First-principles data

[SevenNet-l3i5+D3(BJ) (machine-learned potential)] C24H15F6O8SbS8 in P-1: shear modulus (Hill average) = 5.06 GPa, Young's modulus (Hill average) = 13.36 GPa, Poisson's ratio (Hill average) = 0.320